According to r2SCAN ΔSCF on r2SCAN+rVV10 geometries, a surface Ru atom (bonded to 2 H and 9 Ru; level with the adsorbate-free surface's top heavy atom; one of 2 alike) beside reacted Mo(NMe2)4 (turned into C8H25MoN4 (with H from the slab, on Ru)) on H/Ru(0001) (1 ML, fcc hollow) (coverage 0.99 per nm²) (remark: its lab check passed, but had no case like this; other products may be lower) has a Ru 3d5/2 core-level binding energy relative to EF (calibrated against one experimental peak) of 279.67 eV, a Ru 3d5/2 binding energy shift relative to the substrate peak of -0.32 eV, an initial-state Ru 3d5/2 chemical shift referenced to the substrate signal of -0.26 eV and a final-state relaxation term in BE(Ru 3d5/2) − BE(substrate Ru 3d5/2) of -0.06 eV.